DFT results

With HISS, we obtain for N on O's site with added F near the interface of amorphous SiO₂ on amorphous InGaZnO₄ (model 2) (1.5 angstroms inside the InGaZnO₄ (amorphous) from interface 1) (remark: one site in one model; one charge is only metastable; the glass itself may hold the carrier; the same calculation in HSE06 missed its lab check) a -1/-2 CTL referenced to the VBM of amorphous InGaZnO₄ of 3.97 eV.